Calculated properties

## monoclinic In₃AlSb₂Bi₂ (Cm, No. 8)
PET-OMat-S (machine-learned potential) results
ΔEf: -0.03 eV per atom

## orthorhombic NiAgCuIn (Pmmm, No. 47)
PBEsol results
ΔEf: -0.01 eV per atom

## Mg4TeSeS2 (Cm)
revPBE results
ΔEf: -1.25 eV per atom

## HfTi2NbSi4 (Pmmm)
PBE results
ΔEf: -0.45 eV per atom

## rhombohedral ordered Ge₀.₃Si₀.₇ (R3m, No. 160)
PET-OMAD-S (machine-learned potential) results
ΔEf: 0.01 eV per atom

## hexagonal EuNi₃Ge₂ (P6/mmm, No. 191)
PBE+U results
ΔEf: -0.40 eV per atom

## tetragonal ordered In₀.₈₇₅Al₀.₁₂₅P (P4̄2m, No. 111)
PET-OMat-S (machine-learned potential) results
ΔEf: -0.28 eV per atom

## trigonal TaSnS₃Se (P3m1, No. 156)
PBE+D3(BJ) results
ΔEf: -0.73 eV per atom

## trigonal Mo₂Cr₂CN₃ (P3m1, No. 156)
PET-OMat-S (machine-learned potential) results
ΔEf: -0.41 eV per atom

## monoclinic HfPtSe₄ (P2/m, No. 10)
PBE+D3(BJ) results
ΔEf: -0.76 eV per atom

## orthorhombic ordered NiGe₀.₂₅Si₀.₇₅ (Pmc2₁, No. 26)
SevenNet-0 (machine-learned potential) results
ΔEf: -0.46 eV per atom

## tetragonal RuCuNi (I4mm, No. 107)
LDA results
remark: doubtful: it includes the strain energy of another functional's geometry
ΔEf: 0.19 eV per atom

## hexagonal LiYTa (P6₃/mmc, No. 194)
PET-OMat-S (machine-learned potential) results
ΔEf: 0.45 eV per atom

## Ge5Sn (P3m1)
PBEsol results
ΔEf: 0.04 eV per atom

## rhombohedral GaAlNSb (R3m, No. 160)
PBEsol results
ΔEf: -0.33 eV per atom

## tetragonal ordered W₀.₅Mo₀.₅O₃ (P4cc, No. 103)
PBEsol results
ΔEf: -2.08 eV per atom

## orthorhombic Ni₃Cu₃Sn₂ (Pmm2, No. 25)
LDA results
remark: doubtful: it includes the strain energy of another functional's geometry
ΔEf: -0.10 eV per atom

## MgCdO2 (P4/nmm)
rev-vdW-DF2 results
ΔEf: -1.98 eV per atom

## monoclinic Ni₃Sn₂Sb₂ (Cm, No. 8)
LDA results
ΔEf: -0.27 eV per atom

## TaSe₂, 2D sheet
PBE results
ΔEf: -0.82 eV per atom

## monoclinic YSc₂In₃N₆ (Cm, No. 8)
PW91 results
remark: doubtful: it includes the strain energy of another functional's geometry
ΔEf: -0.74 eV per atom

## cubic Ag₂AuSn (Fm3̄m, No. 225)
AM05 results
ΔEf: -0.01 eV per atom

## hexagonal ordered In₀.₅Ga₀.₅N (P6̄m2, No. 187)
MACE-MPA-0 (machine-learned potential) results
ΔEf: 0.04 eV per atom

## ZrNbMo2 (P2/m)
SevenNet-l3i5 (machine-learned potential) results
ΔEf: 0.02 eV per atom

## cubic Mg₄TiSiO₈ (F4̄3m, No. 216)
r²SCAN results
ΔEf: -3.08 eV per atom

## orthorhombic TaMoW₂ (Pmmm, No. 47)
WC results
ΔEf: -0.11 eV per atom

## tetragonal Sb₂S₂Te (I4/mmm, No. 139)
PBEsol results
ΔEf: -0.06 eV per atom

## tetragonal PdNiPb (P4/nmm, No. 129)
SevenNet-0 (machine-learned potential) results
ΔEf: -0.04 eV per atom

## orthorhombic HfWC₂ (Pmm2, No. 25)
PBEsol results
remark: doubtful: it includes the strain energy of another functional's geometry
ΔEf: -0.10 eV per atom

## hexagonal WSnSe₄ (P6̄m2, No. 187)
LDA results
ΔEf: -0.20 eV per atom

## hexagonal Be₂TaVGa₂ (P6̄m2, No. 187)
MACE-MPA-0 (machine-learned potential) results
ΔEf: -0.16 eV per atom

## tetragonal Na₂La₂Mn₃O₁₀ (I4/mmm, No. 139)
PBE+U results
ΔEf: -2.47 eV per atom